Calculated properties

r2SCAN+rVV10 predicts that a bilayer of MoSiGeN4 (N-Ge-N-Mo-N-Si-N from the bottom) on MoSi2N4 with its upper layer shifted 1/6 of the cell's long diagonal from AbBcBbA AbBcBbA stacking (sites lettered from the bottom, anions in capitals, strained to a common lattice, AbBcBbA BcCaCcB is at 1/3) (remark: not checked against measurements) has a relative energy with respect to AbBcBbA BcCaCcB stacking of 42.40 meV per unit cell, a vertical distance between the nearest atomic planes of adjacent layers of 3.192 Å and an out-of-plane potential difference (top minus bottom, in vacuum) of 595.6 mV. r2SCAN+rVV10 gives a bilayer of WSiGeN4 (N-Si-N-W-N-Ge-N from the bottom) with its upper layer shifted 5/12 of the cell's long diagonal from AbBcBbA AbBcBbA stacking (sites lettered from the bottom, anions in capitals, AbBcBbA BcCaCcB is at 1/3) (remark: not checked against measurements) a relative energy with respect to AbBcBbA BcCaCcB stacking of 7.43 meV per unit cell, a vertical distance between the nearest atomic planes of adjacent layers of 2.988 Å and an out-of-plane potential difference (top minus bottom, in vacuum) of -933.3 mV. rev-vdW-DF2 gives the halfway point between AbBcBbA BcCaCcB and AbBcBbA CaAbAaC stacking in a parallel bilayer of WSi2N4 (-4% in-plane biaxial strain, sites labeled bottom to top, uppercase for anions and lowercase for cations) (remark: not checked against measurements) a relative energy with respect to AbBcBbA BcCaCcB stacking of 8.43 meV per unit cell and a vertical distance between the nearest atomic planes of adjacent layers of 3.058 Å. optB86b-vdW predicts that a bilayer of WSiGeN4 (N-Ge-N-W-N-Si-N from the bottom) on MoSi2N4 midway between AbBcBbA BcCaCcB and AbBcBbA CaAbAaC stacking (bottom-up stacking notation, uppercase anions, strained into a commensurate 1×1 cell) (remark: not checked against measurements) has a relative energy with respect to AbBcBbA BcCaCcB stacking of 14.63 meV per unit cell, a vertical distance between the nearest atomic planes of adjacent layers of 3.018 Å and an out-of-plane potential difference (top minus bottom, in vacuum) of 552.3 mV. r2SCAN+rVV10 predicts that a bilayer of MoSiGeN4 (N-Ge-N-Mo-N-Si-N from the bottom) on MoSiGeN4 (N-Si-N-Mo-N-Ge-N from the bottom) with its upper layer shifted 1/6 of the cell's long diagonal from AbBcBbA AbBcBbA stacking (sites lettered from the bottom, anions in capitals, AbBcBbA BcCaCcB is at 1/3) (remark: not checked against measurements) has a relative energy with respect to AbBcBbA BcCaCcB stacking of 44.56 meV per unit cell, a vertical distance between the nearest atomic planes of adjacent layers of 3.126 Å and an out-of-plane potential difference (top minus bottom, in vacuum) of 18.0 mV. HSE06-D3(BJ) on r2SCAN+rVV10 geometries gives a parallel bilayer of MoSi2N4 in AbBcBbA AbBcBbA stacking (-4% in-plane biaxial strain, sites labeled bottom to top, uppercase for anions and lowercase for cations) (remark: not checked against measurements; sensitive to the layer spacing, which this method didn't relax) a relative energy with respect to AbBcBbA BcCaCcB stacking of 72.93 meV per unit cell.